First-principles data

Within PBEsol, an Al-for-B substitution in chalcopyrite CuBS2 (1 of 10 replaced) is found to have an energy of substitution of -1.20 eV. Within PBEsol, Nb1 O5 V1 (P2_1/m) is found to have a lowest optical phonon frequency at Γ (imaginary shown as negative) of 40.87 cm⁻¹. The (010) surface of Ti3Ru (Immm) (4.4 Å film) was studied in HSEsol, where its density of states within about 0.2 eV of the Fermi energy equals 1.049 states/eV per atom. A neutral Sc-on-Pt antisite (site 2 of 4) in Ca2ScPt7P3 (I-4m2) (26-atom cell, from the pure elements) was studied in rev-vdW-DF2 (remark: doubtful: it includes the strain energy of another functional's geometry), where its formation energy E_f equals 0.35 eV.